Computed values

[r2SCAN+rVV10] monoclinic CsTeS₂ (space group P2/c): cell volume per atom = 36.6 Å³/atom
[DFT (r2SCAN)] FePtCu2 (space group Pmm2): cell volume per atom = 12.8 Å³/atom
[DFT (r2SCAN)] VWIr6 (space group P4/mmm): cell volume per atom = 14.2 Å³/atom
[r2SCAN+rVV10] tetragonal EuHAt (space group P4/nmm): cell volume per atom = 26.4 Å³/atom